compound	system	functional	remark	lower limit of log10 of the uptake rate on TiN(100) over that on SiO2 (250 °C)	upper limit of log10 of the uptake rate on TiN(100) over that on SiO2 (250 °C)
clean TiN(100) versus amorphous SiO$_{2}$ with a surface OH density of 4.1 per nm²	initial uptake of bis(tert-butylimido)bis(dimethylamido)molybdenum after the inhibitor acetic acid (100 Pa; a layer with a one-molecule gap in each cell wherever it stays), precursor at 10 Pa	transition-state theory on r²SCAN+rVV10 (no better than guessing on published processes)	this method missed its lab check on sticking probabilities; first steps on ideal surfaces, not a film's selectivity; one patch of a glass that a learned potential made; the limits are for a further step that takes 1 s or no time; the slab has a lower form; this approach missed its lab check on selectivity; uptake on SiO2 is rough; uptake on TiN(100) may be too low	-22.0	-20.9